{"compound": "GaAs (gallium arsenide)", "space_group": "F-43m, no. 216", "system": "S on As's site at the Ga core of the 30° Shockley partial, Burgers vector 1/6⟨112⟩, line along ⟨110⟩, glide plane (111), core structure: glide set, with its core atoms paired along the line, one defect per 16.0 Å of line", "method": "r2SCAN", "distance from S to its nearest atom (at the core, charge +1) [Å]": 2.42, "Löwdin charge of S (at the core, charge +1) [e]": -0.09, "distance of its best site from the core's centre (charge +1) [Å]": 3.1, "excess Voronoi volume of its best site in the clean core (charge +1) [%]": -0.4}